Simulation summary

compound, symmetry, case, functional, result
Sr2PtO2S2, Imm2, +1% uniaxial strain along [001], GGA-PBE, longest O bond length in the first coordination shell 2.101 angstrom; mean transverse normal strain -0.206 %
Ag2PbP2O7, P-1, -1% uniaxial strain along [100], GGA-PBEsol, longest O bond length in the first coordination shell 1.635 angstrom
TiNbO4, Pmn21, -2.4% biaxial strain in the (100) plane, GGA-PBEsol, longest O bond length in the first coordination shell 2.043 angstrom; lattice strain perpendicular to the (100) planes 2.170 %
ordered Ge0.5Si0.5O2, Cmmm, under uniaxial strain of -2.4% in the [100] direction, GGA-PBE, longest O bond length in the first coordination shell 1.943 angstrom; mean transverse normal strain 0.314 %
WCrO4, Cmmm, +1% uniaxial strain along [001], GGA-PBE, longest O bond length in the first coordination shell 2.018 angstrom; mean transverse normal strain -0.293 %
WTi3O8, C222, +1.5% biaxial strain in the (010) plane, GGA-PBEsol, longest O bond length in the first coordination shell 2.044 angstrom; lattice strain perpendicular to the (010) planes -2.505 %
HInO2, Pmn21, under uniaxial strain of -1.5% in the [001] direction, GGA-PBEsol, longest O bond length in the first coordination shell 1.399 angstrom; mean transverse normal strain 0.475 %
GaAlO3, Cm, (100)-plane biaxial strain: -0.8%, GGA-PBEsol, longest O bond length in the first coordination shell 2.070 angstrom; lattice strain perpendicular to the (100) planes 0.963 %
WRuO4, Cmmm, -, GGA-PBEsol, longest O bond length in the first coordination shell 2.013 angstrom
ordered Ba0.5Sr0.5ZrO3, Amm2, (100)-plane biaxial strain: +1.6%, GGA-PBE, longest O bond length in the first coordination shell 2.195 angstrom; lattice strain perpendicular to the (100) planes -0.864 %
YLuTa2O8, P2, (001)-plane biaxial strain: +3%, GGA-PBEsol, longest O bond length in the first coordination shell 2.009 angstrom; lattice strain perpendicular to the (001) planes -1.761 %
Ca2Zn3O5, Immm, at a pressure of 8 GPa, GGA-PBE, longest O bond length in the first coordination shell 2.067 angstrom; relative volume change -6.354 %